DFT results

Compound; Space group; System; Theory; Result; experiment
ZrZnF6; Fm-3m; -; DFT (r2SCAN); "shear modulus 33 GPa; Young's modulus 89 GPa"; -
Ni4FeLa; P6222; -; DFT (r2SCAN); energy of formation -0.18 eV/atom; Ni4FeLa (CaCu5 type, P6/mmm): formation enthalpy = -129.7 kJ/mol (298 K, calorimetry)
BiAsTeSe2; P21/c; -; hybrid DFT (HSE06); calculated least direct gap 1.47 eV; -
PdICl; P21/c; -; hybrid DFT (HSE06); calculated least direct gap 1.78 eV; -
LiMn3Fe3P4; P-6m2; -; DFT (r2SCAN); net moment 0.91 μB/atom; -
TcIrSrO6; P-31c; -; DFT (r2SCAN); volume 13.9 Å³/atom; -
TaNa3O4; P2/c; element: Ta; PBEsol+U+V (U and V by linear response); band gap by PBEsol+U+V 4.80 eV; -
HfBaTe3; Pnma; -; hybrid DFT (HSE06); calculated band gap 0.37 eV; -
SnLi4S4; I-42m; -; DFT (r2SCAN); energy of formation -1.17 eV/atom; -
VO; Cm; -; r²SCAN+U; net moment 0.00 μB/atom; -
ReMo2Si6; I4/mmm; -; DFT (r2SCAN); "shear modulus 175 GPa; Young's modulus 418 GPa"; -
In2Mg2Se5; P1; -; r²SCAN+rVV10; energy of formation -1.01 eV/atom; -
Sc3SbTe3; P21/m; -; hybrid DFT (HSE06); calculated band gap 0.22 eV; -
Ir3VHf9Si; P63/mmc; -; DFT (r2SCAN); volume 19.0 Å³/atom; -
SnMnO4; P21212; -; r²SCAN+U; "largest atomic moment 2.65 μB; magnetisation 0.00 T; lead of parallel spins over the best other order -2.9 meV per magnetic atom"; -
Mn2Cd3Te5; I-4m2; -; r²SCAN+rVV10; energy of formation -0.53 eV/atom; -